First-principles data

[G0W0@r²SCAN] rhombohedral magnesium cyanamide [R-3m], gap: G0W0: computed least direct gap by G0W0, before the exciton = 7.17 eV
[G0W0@r²SCAN] monoclinic phosphorus(V) oxide [C2], gap: G0W0: computed least direct gap by G0W0, before the exciton = 9.15 eV